Simulation summary

Ga8LaMn4 (I4/mmm, tetragonal) by DFT-PBEsol → volume 15 Å³ per atom
ordered Mg2Sn0.5Si0.5O4 (P3m1, trigonal) by DFT-PBEsol → elastic constant C13 62.49 GPa, elastic constant C33 304.3 GPa, elastic constant C44 38.92 GPa, Poisson's ratio (Hill average) 0.335, longitudinal speed of sound in a polycrystal 6.445 km/s, transverse speed of sound in a polycrystal 3.208 km/s